{"compound": "SrAgAsO4(112) slab", "space_group": "Cmcm", "system": "O termination above O, from the bulk band edges", "method": "r2SCAN", "EA [eV]": 3.5}
{"compound": "NaAlP2S6(110) slab", "space_group": "Fdd2", "system": "2 S (out of 6 S) termination above 4 S (out of 6 S) and P, from the bulk band edges", "method": "r2SCAN", "EA [eV]": 3.8}
{"compound": "ordered Mg0.75Zn0.25O(001) slab", "space_group": "P4/mmm", "system": "MgO termination above MgO and MgO, from the bulk band edges", "method": "r2SCAN", "EA [eV]": 1.1}
{"compound": "BaNb2V2O11(0001) slab", "space_group": "R-3m", "system": "a half-occupied layer of Ba termination above O, from the bulk band edges", "method": "r2SCAN", "EA [eV]": 3.0}